Simulation summary

GGA-PBEsol run on Ga1 Ge1 Sc1 (#63) finished: D_calc = 5.867 g/cm3, avg. NN distance rNN = 2.730 Å, cell parameter a = 3.933 Å, lattice parameter b = 9.838 Å, unit-cell edge length c = 5.480 Å, Ga-site bond length averaged over the 10 nearest neighbours = 2.804 Å
HSE run on elpasolite Cs2NaYbCl6, under biaxial strain of +1.2% in the (001) plane finished: D_calc = 3.552 g/cm3, avg. NN distance rNN = 2.847 Å, minimum distance from Cl to its nearest neighbors = 2.577 Å, maximum distance from Cl to its first-shell neighbors = 2.846 Å, (001) out-of-plane strain = -0.655 %
r²SCAN+D3(BJ) run on In1 Sb1 Se1 Te2 (#166), R-3m-type order, 0% pairs of dissimilar atoms finished: D_calc = 6.332 g/cm3, avg. NN distance rNN = 2.930 Å, cell parameter a = 4.172 Å, unit-cell edge length c = 59.57 Å
r²SCAN run on NbVB2 (P-1) finished: D_calc = 6.681 g/cm3, avg. NN distance rNN = 2.053 Å, cell parameter a = 5.437 Å, lattice parameter b = 5.452 Å, unit-cell edge length c = 6.365 Å
r²SCAN run on C4 Mo1 Si2 W1 (#156) finished: D_calc = 6.930 g/cm3, avg. NN distance rNN = 1.923 Å, cell parameter a = 3.098 Å, unit-cell edge length c = 11.07 Å, Mo-site bond length averaged over the 4 nearest neighbours = 2.045 Å
r²SCAN run on Ge2 Hg1 Pd8 (#12) finished: D_calc = 11.52 g/cm3, avg. NN distance rNN = 2.504 Å, cell parameter a = 14.47 Å, lattice parameter b = 3.979 Å, unit-cell edge length c = 6.466 Å, ∠(a, c) of the conventional cell = 112.0 degrees
r²SCAN run on Al5 Co2 Rh1 Ru2 (#123) finished: D_calc = 7.405 g/cm3, avg. NN distance rNN = 2.513 Å, cell parameter a = 2.925 Å, unit-cell edge length c = 14.62 Å, Ru-site bond length averaged over the 8 nearest neighbours = 2.553 Å
r²SCAN run on In1 S1 (#225), at 1.5 gigapascals finished: D_calc = 5.565 g/cm3, avg. NN distance rNN = 2.798 Å, closest interatomic contact involving indium = 2.798 Å; vs measured: In1 S1 (Pnnm) at ambient pressure: density 5.18 g/cm³